First-principles data

When an O atom (bonded to 2 In and 1 Ga at 1.84 to 2.15 Å) in amorphous phase of InGaZnO4 (3 K/ps quench) (defect-free quenched configuration #3) is calculated with HSE06 on r2SCAN geometries (remark: such values missed their lab check; a learned potential made the glass), the C_Q(¹⁷O) is 5.41 MHz.